DFT results

Task: estimate the r2SCAN+rVV10 result for LiCaMgAl2SbTe4 (P1).
Answer: bulk modulus 34 GPa

Q: What does DFT-r2SCAN give for TaNiB2 (114) (I4_1/amd)?
A: The work function is 4.72 eV.